Calculated properties

compound, symmetry, method, remark, formation energy [eV per atom]
Ca2RuRhO6, C2/m, WC, doubtful: it includes the strain energy of another functional's geometry, -1.93
rhombohedral SrPtO3, No. 148, r2SCAN+D3(BJ), -, -1.64
monoclinic ordered La3AsSb0.5P0.5Bi, No. 12, BEEF-vdW, doubtful: it includes the strain energy of another functional's geometry, -1.31
tetragonal BaMgPt2Al, No. 119, rVV10, doubtful: it includes the strain energy of another functional's geometry, -0.88